Relaxed structures from a DFT study of Ge on As's site at the B core of the 90° Shockley partial in BAs (F-43m)

They can include metastable forms and reference structures, such as a clean host or a free molecule. Learned potentials proposed many of the starting structures, and made any amorphous part.

The defect in the dipole's cell (As287B288Ge, net moment 1 μB), relaxed in r2SCAN:
576
Lattice="16.5858 -16.6472 0.0114 18.557 16.6472 -0.0169 0 0 13.5337" pbc="T T T"
As 17.328 -14.204 0.023
B 19.24 -13.495 0.023
As 13.286 -11.438 0.017
As 19.152 -11.424 0.016
B 15.239 -10.735 0.018
B 21.07 -10.704 0.011
As 9.282 -8.672 0.015
As 15.203 -8.653 0.013
As 21.04 -8.651 0.009
B 11.258 -7.959 0.006
B 17.162 -7.965 0.013
As 17.179 -5.888 0.012
As 22.987 -5.919 0.004
B 24.933 -5.263 0.02
B 7.261 -5.166 0.006
B 13.261 -5.169 0.007
B 19.144 -5.203 0.009
As 24.965 -3.211 0.03
As 7.195 -3.067 0.009
As 13.346 -3.078 0
As 19.225 -3.129 0.009
B 21.198 -2.45 0.001
B 3.214 -2.429 0.023
B 15.359 -2.416 0.014
As 15.575 -0.34 0.021
B 0.986 0.355 0.032
B 17.56 0.352 0.004
As 17.795 2.424 0.009
As 29.997 2.379 0.016
As 6.487 2.49 0.006
As 12.068 2.548 0.023
B 25.824 3.016 0.035
B 19.783 3.119 0.006
B 31.938 3.13 0.01
B 14.003 3.177 0.008
As 25.849 5.136 0.016
As 14.079 5.227 0.009
As 19.89 5.194 0.006
B 27.84 5.85 0.005
B 16.021 5.903 0.006
B 21.872 5.876 0.009
As 10.252 7.974 -0.006
As 16.054 7.963 0.006
As 21.906 7.963 0.006
B 12.191 8.634 0.015
B 17.994 8.66 0.003
B 23.875 8.657 0.01
As 12.183 10.674 0.032
As 17.976 10.731 0.001
As 23.862 10.756 0.003
B 14.104 11.372 -0.004
B 19.913 11.433 0.001
As 19.837 13.51 0.001
B 15.941 14.179 -0.007
B 26.906 -2.584 0.108
As 2.988 -0.338 0.064
B 6.74 0.4 0.077
B 11.61 0.563 0.283
As 27.213 -0.588 0.41
B 9.951 0.556 0.981
As 29.49 -0.556 1.545
As 9.325 2.538 1.529
B 10.282 -5.12 1.646
As 10.297 -2.997 1.584
B 7.363 5.962 1.644
As 14.408 -14.212 1.711
B 16.335 -13.499 1.714
As 16.237 -11.427 1.708
As 22.039 -11.397 1.694
B 12.258 -10.781 1.709
B 18.173 -10.73 1.707
As 12.237 -8.668 1.7
As 18.137 -8.659 1.703
As 23.932 -8.653 1.68
B 8.291 -7.96 1.708
B 14.213 -7.966 1.707
B 20.08 -7.963 1.701
B 25.875 -8.007 1.696
As 25.874 -5.978 1.705
As 14.229 -5.87 1.703
As 20.096 -5.899 1.701
As 8.292 -5.833 1.694
B 16.214 -5.193 1.705
B 22.046 -5.221 1.697
As 22.113 -3.154 1.698
As 4.239 -3.102 1.719
As 16.3 -3.112 1.708
B 29.701 -2.583 1.697
B 24.065 -2.494 1.714
B 6.192 -2.369 1.726
B 12.385 -2.356 1.677
B 18.288 -2.427 1.702
As 18.483 -0.354 1.691
As 24.238 -0.409 1.682
B 20.485 0.342 1.668
B 33.231 0.348 1.684
B 14.695 0.365 1.724
As 14.901 2.44 1.702
As 20.745 2.411 1.69
As 3.638 2.455 1.707
B 28.872 2.985 1.704
B 16.864 3.126 1.701
B 22.78 3.076 1.692
B 5.516 3.196 1.688
B 11.178 3.298 1.684
As 28.828 5.124 1.695
As 16.966 5.198 1.698
As 22.859 5.168 1.696
As 11.204 5.305 1.693
B 24.859 5.835 1.717
B 13.142 5.932 1.698
B 18.927 5.892 1.697
As 13.159 7.969 1.705
As 18.965 7.968 1.696
As 24.878 7.958 1.702
B 15.089 8.655 1.698
B 20.923 8.663 1.696
As 15.072 10.71 1.697
As 20.909 10.747 1.694
B 16.993 11.418 1.693
B 22.863 11.457 1.695
As 16.919 13.486 1.687
B 18.828 14.199 1.69
As 18.616 16.291 1.697
B 27.804 -5.323 1.754
As 27.799 -3.294 1.798
As 12.73 -0.283 1.764
B 3.962 0.376 1.768
As 26.739 2.315 1.775
As 6.028 -0.268 1.864
B 26.194 0.284 1.938
As 9.85 -0.236 3.025
B 8.348 3.272 3.249
B 9.408 -2.303 3.292
As 32.278 -0.383 3.344
B 23.304 0.304 3.345
B 30.236 0.311 3.317
As 8.33 5.296 3.316
As 17.332 -14.203 3.405
B 19.242 -13.491 3.407
As 13.282 -11.447 3.398
As 19.151 -11.425 3.399
B 15.237 -10.741 3.398
B 21.071 -10.721 3.392
As 9.28 -8.678 3.398
As 15.203 -8.658 3.396
As 21.038 -8.666 3.391
B 11.251 -7.95 3.386
B 17.162 -7.968 3.395
B 22.97 -7.985 3.377
As 17.181 -5.892 3.393
As 22.973 -5.945 3.387
As 11.257 -5.829 3.366
B 24.915 -5.32 3.391
B 13.253 -5.158 3.396
B 19.143 -5.203 3.392
B 7.309 -5.109 3.396
As 24.929 -3.301 3.397
As 30.64 -3.209 3.408
As 13.31 -3.061 3.403
As 19.225 -3.131 3.39
As 7.296 -2.971 3.39
B 3.193 -2.434 3.401
B 15.342 -2.408 3.403
B 21.189 -2.447 3.387
As 21.352 -0.371 3.371
As 2.969 -0.341 3.415
As 15.556 -0.334 3.438
B 0.993 0.357 3.392
B 11.792 0.396 3.439
B 17.566 0.353 3.408
As 17.799 2.425 3.392
As 23.715 2.364 3.414
As 29.966 2.386 3.377
As 12.03 2.481 3.372
As 6.466 2.554 3.393
B 13.978 3.142 3.391
B 19.791 3.116 3.385
B 31.927 3.119 3.378
As 25.844 5.13 3.434
As 14.065 5.208 3.389
As 19.895 5.195 3.386
B 27.84 5.841 3.396
B 16.013 5.89 3.389
B 21.879 5.879 3.387
B 10.251 5.964 3.377
As 10.252 7.99 3.388
As 16.048 7.954 3.388
As 21.915 7.972 3.385
B 12.194 8.635 3.401
B 17.989 8.655 3.387
B 23.89 8.674 3.389
As 12.189 10.668 3.421
As 17.972 10.726 3.384
As 23.887 10.787 3.383
B 14.101 11.382 3.396
B 19.907 11.427 3.384
As 19.826 13.502 3.381
B 15.937 14.18 3.377
B 26.827 -2.596 3.506
B 25.814 3.009 3.477
B 6.919 0.558 3.686
As 26.516 -0.593 3.81
B 8.567 0.553 4.394
As 24.226 -0.566 4.93
As 9.191 2.519 4.928
As 10.293 -3.001 5.039
B 33.22 0.346 5.047
B 7.37 5.951 5.032
As 14.393 -14.217 5.09
B 16.327 -13.506 5.095
As 16.232 -11.432 5.092
As 22.037 -11.391 5.092
B 12.281 -10.747 5.089
B 18.17 -10.735 5.091
As 18.133 -8.664 5.088
As 23.936 -8.655 5.067
As 12.252 -8.65 5.079
B 8.289 -7.965 5.09
B 14.221 -7.957 5.086
B 20.074 -7.973 5.083
B 25.873 -7.991 5.088
As 25.874 -5.959 5.097
As 14.237 -5.869 5.083
As 20.087 -5.913 5.083
As 8.291 -5.841 5.085
B 27.808 -5.308 5.124
B 16.22 -5.193 5.085
B 22.032 -5.245 5.078
B 10.276 -5.124 5.065
As 22.083 -3.194 5.078
As 4.222 -3.121 5.085
As 16.305 -3.116 5.086
B 24.023 -2.58 5.074
B 29.661 -2.507 5.087
B 6.158 -2.371 5.081
B 18.294 -2.426 5.083
B 12.341 -2.349 5.118
As 18.494 -0.352 5.091
As 29.48 -0.412 5.056
B 20.475 0.347 5.071
B 3.843 0.371 5.12
B 14.581 0.371 5.143
As 14.887 2.44 5.09
As 20.732 2.418 5.083
As 3.635 2.46 5.088
B 16.86 3.122 5.082
B 22.75 3.098 5.084
B 28.954 3.088 5.096
B 5.52 3.212 5.09
B 11.129 3.175 5.059
As 11.177 5.234 5.063
As 16.964 5.196 5.081
As 22.848 5.182 5.084
As 28.879 5.177 5.083
B 13.121 5.899 5.081
B 18.928 5.887 5.079
B 24.846 5.859 5.101
As 13.147 7.948 5.088
As 18.965 7.963 5.078
As 24.872 7.967 5.086
B 15.085 8.637 5.079
B 20.922 8.656 5.078
As 15.073 10.692 5.078
As 20.905 10.739 5.075
B 16.991 11.416 5.075
B 22.856 11.443 5.074
As 16.921 13.489 5.071
B 18.833 14.2 5.072
As 18.629 16.292 5.061
As 27.798 -3.276 5.16
As 5.797 -0.288 5.171
As 12.501 -0.26 5.238
As 26.987 2.349 5.165
B 27.53 0.306 5.326
As 8.674 -0.264 6.404
B 9.146 -2.335 6.663
As 21.43 -0.38 6.729
As 32.355 -0.376 6.749
B 23.483 0.305 6.701
B 30.413 0.305 6.717
As 23.754 2.373 6.745
B 8.345 3.251 6.659
As 8.323 5.281 6.719
As 17.328 -14.204 6.79
B 19.24 -13.495 6.79
As 13.287 -11.44 6.783
As 19.153 -11.424 6.783
B 15.239 -10.736 6.785
B 21.07 -10.704 6.778
As 9.282 -8.674 6.784
As 15.203 -8.653 6.781
As 21.041 -8.651 6.776
B 11.256 -7.96 6.769
B 17.162 -7.965 6.78
B 22.978 -7.968 6.762
As 17.18 -5.889 6.779
As 22.988 -5.919 6.771
As 11.27 -5.848 6.753
B 24.933 -5.263 6.787
B 7.259 -5.169 6.777
B 13.264 -5.172 6.776
B 19.144 -5.203 6.776
As 24.966 -3.211 6.797
As 30.642 -3.225 6.763
As 7.191 -3.074 6.77
As 13.341 -3.084 6.779
As 19.227 -3.129 6.775
B 21.199 -2.45 6.767
B 3.21 -2.43 6.789
B 15.357 -2.415 6.777
As 2.987 -0.339 6.831
As 15.575 -0.34 6.789
B 0.985 0.355 6.799
B 6.742 0.392 6.842
B 17.56 0.352 6.771
As 17.794 2.424 6.775
As 29.997 2.378 6.783
As 6.489 2.486 6.772
As 12.067 2.551 6.789
B 25.824 3.016 6.802
B 19.783 3.118 6.773
B 31.939 3.129 6.777
B 14.003 3.178 6.775
As 25.849 5.136 6.783
As 14.078 5.227 6.775
As 19.89 5.194 6.773
B 27.84 5.849 6.772
B 10.25 5.941 6.753
B 16.021 5.903 6.772
B 21.872 5.876 6.776
As 10.252 7.974 6.761
As 16.053 7.963 6.773
As 21.906 7.963 6.773
B 12.191 8.634 6.782
B 17.993 8.66 6.77
B 23.875 8.656 6.777
As 12.183 10.674 6.799
As 17.976 10.731 6.768
As 23.86 10.754 6.77
B 14.104 11.372 6.763
B 19.912 11.432 6.768
As 19.834 13.509 6.767
B 15.94 14.179 6.76
B 26.907 -2.584 6.876
B 11.612 0.568 7.056
As 27.213 -0.589 7.177
B 9.956 0.562 7.748
As 29.49 -0.556 8.312
As 9.326 2.541 8.296
As 23.933 -8.654 8.447
B 10.281 -5.12 8.421
As 10.294 -2.993 8.358
As 24.238 -0.409 8.449
B 20.485 0.342 8.434
B 7.364 5.96 8.412
As 14.408 -14.213 8.478
B 16.335 -13.499 8.48
As 16.237 -11.427 8.475
As 22.039 -11.399 8.46
B 12.258 -10.781 8.472
B 18.173 -10.73 8.473
As 12.237 -8.669 8.466
As 18.137 -8.659 8.47
B 8.291 -7.96 8.476
B 14.212 -7.966 8.473
B 20.08 -7.963 8.468
B 25.875 -8.008 8.463
As 25.874 -5.978 8.473
As 14.228 -5.87 8.476
As 20.096 -5.899 8.467
As 8.292 -5.832 8.466
B 27.804 -5.323 8.521
B 16.213 -5.193 8.471
B 22.046 -5.221 8.464
As 22.113 -3.153 8.465
As 4.239 -3.103 8.481
As 16.299 -3.112 8.474
B 29.701 -2.583 8.464
B 24.065 -2.494 8.481
B 6.192 -2.37 8.496
B 12.385 -2.355 8.454
B 18.288 -2.427 8.465
As 18.483 -0.353 8.458
As 12.73 -0.283 8.533
B 33.231 0.348 8.451
B 3.963 0.375 8.534
B 14.696 0.366 8.492
As 26.739 2.315 8.542
As 14.902 2.441 8.469
As 20.745 2.411 8.457
As 3.639 2.454 8.474
B 28.872 2.985 8.471
B 16.864 3.127 8.468
B 22.78 3.076 8.459
B 5.517 3.193 8.455
B 11.18 3.298 8.452
As 28.828 5.124 8.462
As 16.966 5.198 8.464
As 22.859 5.168 8.463
As 11.204 5.305 8.46
B 24.859 5.836 8.483
B 13.142 5.932 8.465
B 18.927 5.892 8.464
As 13.159 7.969 8.472
As 18.966 7.968 8.463
As 24.878 7.958 8.47
B 15.089 8.655 8.465
B 20.923 8.663 8.463
As 15.072 10.71 8.464
As 20.91 10.747 8.461
B 16.993 11.418 8.46
B 22.863 11.457 8.463
As 16.919 13.486 8.454
B 18.829 14.199 8.457
As 18.616 16.291 8.464
As 27.8 -3.295 8.565
As 6.029 -0.271 8.632
B 26.194 0.283 8.705
As 9.85 -0.236 9.788
B 8.35 3.268 10.017
B 11.253 -7.95 10.148
B 22.97 -7.985 10.144
As 11.252 -5.829 10.144
B 9.392 -2.306 10.056
As 21.351 -0.371 10.138
As 32.279 -0.383 10.11
B 23.304 0.304 10.112
B 30.237 0.311 10.084
As 29.966 2.386 10.144
As 12.033 2.481 10.14
B 31.926 3.12 10.145
As 8.331 5.294 10.085
B 10.251 5.963 10.144
As 19.828 13.503 10.147
B 15.938 14.18 10.144
As 17.332 -14.203 10.171
B 19.242 -13.491 10.173
As 13.282 -11.445 10.164
As 19.151 -11.425 10.165
B 15.237 -10.741 10.165
B 21.072 -10.721 10.159
As 9.28 -8.676 10.166
As 15.203 -8.658 10.163
As 21.038 -8.666 10.157
B 17.162 -7.968 10.161
As 17.18 -5.892 10.161
As 22.973 -5.945 10.153
B 24.915 -5.32 10.158
B 13.25 -5.154 10.165
B 19.143 -5.203 10.158
B 7.31 -5.106 10.167
As 24.929 -3.3 10.164
As 30.641 -3.21 10.175
As 13.312 -3.054 10.184
As 19.224 -3.131 10.156
As 7.301 -2.965 10.154
B 3.197 -2.434 10.168
B 15.343 -2.409 10.166
B 21.188 -2.447 10.153
As 2.97 -0.341 10.182
As 15.556 -0.334 10.206
B 0.994 0.357 10.158
B 11.789 0.393 10.209
B 17.566 0.353 10.174
As 17.8 2.425 10.159
As 23.715 2.364 10.181
As 6.466 2.552 10.16
B 25.814 3.009 10.243
B 13.98 3.143 10.159
B 19.791 3.116 10.152
As 25.843 5.13 10.201
As 14.066 5.208 10.156
As 19.895 5.195 10.153
B 27.839 5.842 10.162
B 16.014 5.891 10.156
B 21.879 5.879 10.154
As 10.252 7.99 10.155
As 16.048 7.955 10.154
As 21.915 7.973 10.152
B 12.194 8.634 10.168
B 17.99 8.655 10.154
B 23.89 8.675 10.157
As 12.189 10.668 10.188
As 17.973 10.727 10.151
As 23.889 10.788 10.151
B 14.102 11.382 10.163
B 19.908 11.428 10.151
B 26.826 -2.596 10.273
B 6.92 0.555 10.453
As 26.516 -0.593 10.577
B 8.566 0.544 11.166
As 24.225 -0.566 11.697
As 9.194 2.516 11.698
As 23.936 -8.655 11.833
As 12.251 -8.648 11.846
B 20.074 -7.972 11.85
As 14.235 -5.867 11.85
As 20.086 -5.912 11.85
B 22.031 -5.244 11.844
B 10.272 -5.126 11.831
As 22.082 -3.194 11.845
Ge 10.295 -2.986 11.809
B 24.022 -2.58 11.841
B 6.163 -2.37 11.85
B 18.293 -2.426 11.85
As 29.48 -0.412 11.822
B 20.474 0.347 11.838
B 33.221 0.347 11.814
As 20.731 2.417 11.849
B 16.862 3.124 11.849
B 11.131 3.172 11.826
As 11.178 5.234 11.831
As 16.966 5.197 11.848
B 13.122 5.898 11.848
B 18.928 5.888 11.846
B 7.37 5.951 11.799
As 18.966 7.964 11.845
B 15.085 8.637 11.846
B 20.923 8.657 11.845
As 15.074 10.692 11.845
As 20.907 10.74 11.841
B 16.992 11.416 11.842
B 22.858 11.445 11.841
As 16.923 13.489 11.838
B 18.836 14.2 11.839
As 18.63 16.292 11.827
As 14.393 -14.216 11.856
B 16.327 -13.505 11.861
As 16.232 -11.431 11.859
As 22.036 -11.39 11.858
B 12.281 -10.745 11.856
B 18.17 -10.735 11.857
As 18.132 -8.664 11.855
B 8.283 -7.965 11.857
B 14.221 -7.956 11.852
B 25.873 -7.992 11.855
As 25.873 -5.959 11.864
As 8.3 -5.841 11.852
B 27.808 -5.308 11.891
B 16.219 -5.192 11.852
As 27.798 -3.276 11.927
As 4.226 -3.119 11.852
As 16.305 -3.115 11.853
B 29.661 -2.507 11.854
B 12.335 -2.348 11.887
As 18.494 -0.352 11.858
As 5.797 -0.286 11.94
B 3.844 0.372 11.886
B 14.579 0.377 11.91
As 26.986 2.349 11.931
As 14.891 2.441 11.858
As 3.635 2.461 11.855
B 22.749 3.097 11.85
B 28.954 3.089 11.863
B 5.521 3.213 11.857
As 22.848 5.181 11.851
As 28.878 5.179 11.85
B 24.844 5.857 11.867
As 13.148 7.948 11.855
As 24.871 7.965 11.853
As 12.51 -0.267 12.004
B 27.53 0.307 12.092
As 8.662 -0.267 13.174
B 9.139 -2.337 13.43
B 8.346 3.25 13.427
B 22.978 -7.967 13.528
As 11.266 -5.848 13.508
As 30.642 -3.225 13.529
As 21.429 -0.38 13.496
As 32.356 -0.376 13.516
B 23.482 0.305 13.468
B 30.413 0.306 13.484
As 23.754 2.373 13.512
As 8.322 5.28 13.485
B 10.25 5.941 13.519
